Simulation summary

freestanding HfO2 membrane with (110) faces and 7 cation layers, derived from the polar oIII polymorph (Pca2_1), uncapped clean surfaces, c-axis polar by HSE06 on r²SCAN+rVV10 geometries (remark: not checked against measurements) => E_surf (mean of both faces) 1.75 J m⁻², E_rel (reference: bulk monoclinic P21/c) 640.7 meV per cation, ΔE_bulk of the parent phase relative to the m-phase (P21/c) 72.4 meV per cation, unsigned vacuum potential jump ΔV_vac between opposite faces 0.13 eV